According to r²SCAN+rVV10//rev-vdW-DF2, dissociation of adsorbed Ir(CO) into Ir* and CO* on Ir(211) (remark: this method puts whole depositions too far uphill) has an energy change of the surface reaction, each species adsorbed on its own of -0.07 eV.

At the optB88-vdW//rev-vdW-DF2 level, CHCCH(ads) → CHC(ads) + CH(ads) on Rh(211) (remark: not checked against measurements) shows an energy change of the surface reaction, each species adsorbed on its own of -0.55 eV.

At the rev-vdW-DF2 level, the reaction Al(CH3)Cl* → Al(CH3)* + Cl* on Al-terminated γ-TiAl(110) (remark: this method puts whole depositions too far uphill) shows an energy change of the surface reaction, each species adsorbed on its own of 0.12 eV.

According to r²SCAN+rVV10//rev-vdW-DF2, CH3C(O)O* → CH2C(O)O* + H* on Ru(0001) (remark: not checked against measurements) has an energy change of the surface reaction, each species adsorbed on its own of -0.09 eV.